{"compound": "TlBiCl6", "space_group": "P312", "method": "rVV10", "volume [Å³ per atom]": 29.7}
{"compound": "InAl2PAs2", "space_group": "Imm2", "system": "at 2 GPa", "method": "DFT (r2SCAN)", "volume [Å³ per atom]": 23.1}
{"compound": "B5PAsSb3", "space_group": "R3m", "method": "CHGNet 0.3.0 (machine-learned potential)", "volume [Å³ per atom]": 16.0}
{"compound": "ordered Ga0.5Al0.5BSb2", "space_group": "Pmm2", "system": "+2% biaxial strain in the (001) plane", "method": "DFT (r2SCAN)", "volume [Å³ per atom]": 24.0}
{"compound": "Mo3Ni2", "space_group": "C2/m", "method": "DFT (PBEsol)", "volume [Å³ per atom]": 13.3}
{"compound": "BiSb3Se6", "space_group": "Pm", "method": "rVV10", "volume [Å³ per atom]": 28.7}
{"compound": "SbN2Se2", "space_group": "C2/m", "method": "r²SCAN+D3(BJ)", "volume [Å³ per atom]": 25.3}
{"compound": "NbNi2", "space_group": "P6/mmm", "system": "at 12 GPa", "method": "DFT (r2SCAN)", "volume [Å³ per atom]": 12.2}